Crystal	Space group	System	Method	Remark	Result
Hf2 Ir2 La1	I4/mmm, no. 139	neutral Ir vacancy (VIr), 25-atom cell	DFT (r2SCAN)	-	density of states within about 0.4 eV of the Fermi energy 0.836 states/eV per atom
Al2 Ge2 Yb1	-	(0001)-oriented slab, about 14 Å thick	hybrid DFT (HSE06)	doubtful	work function φ 4.35 eV
Hf1 S6 Sn1 Ti1	-	isolated sheet	SG4	doubtful	E_vac − E_CBM 5.74 eV
Hf1 Ru3 Zr2 (10-10)	P-3m1, no. 164	11.8 Å film	PET-MAD-S 1.6 (machine-learned potential)	-	surface formation energy 2.56 J/m^2
C5 Ta2 W3	Amm2, no. 38	neutral W vacancy (VW) (site 2 of 2), 30-atom cell	DFT (LDA)	-	density of states within about 0.4 eV of the Fermi energy 0.441 states/eV per atom
Pd2Au7	P-31m	-	PET-OMAD-S (machine-learned potential)	-	formation energy per atom -0.06 eV per atom
Ag5 In1 Sn1	P4/mmm, no. 123	neutral Sn vacancy (VSn), 28-atom cell	r2SCAN+SOC	doubtful	density of states within about 0.4 eV of the Fermi energy 0.350 states/eV per atom
Fe1 Ni1	-	(110)-oriented slab, about 10 Å thick ({110} on the underlying cubic axes), with Mo for the outermost Fe	vdW-DF-cx	-	net magnetic moment μ 0.92 μB per atom